## InAlAsSb (space group Pmm2), +1.2% uniaxial strain along [010]
HISS+SOC results
mean atomic volume: 28.3 Å3/atom

## ordered ZnSe0.5Te0.5 (space group R3m), biaxially strained by +1% in the (0001) plane
PBEsol results
mean atomic volume: 25.4 Å3/atom

## RuTi2 (space group P4/mmm)
r2SCAN+rVV10 results
mean atomic volume: 15.2 Å3/atom

## ordered Hf1.5Ti0.5Ge (space group Fmm2)
r2SCAN results
mean atomic volume: 18.5 Å3/atom